We ran rev-vdW-DF2 on Mn adatom on free-standing 1L 1H-TaS₂ with one top-face S atom exchanged for O (at the first-order saddle point of the penetration path) and found that its Δz from the sheet mid-plane (positive upward) is -0.69 Å, its electrons lost by Mn according to Bader charge analysis is 0.72 e, its Hirshfeld atomic spin moment, Mn is 1.89 μB, its total spin moment M_tot is 2.06 μB, its nearest-neighbor Mn–O distance is 1.98 Å and its nearest-neighbor Mn–S distance is 2.19 Å. When Ag/1H-WS₂ free-standing monolayer with two adjacent top-face S monovacancies (one Ag atom) (landing site when arriving from above) is calculated with r2SCAN+rVV10 (remark: this method missed its lab check), the Δz from the sheet mid-plane (positive upward) is 2.10 Å.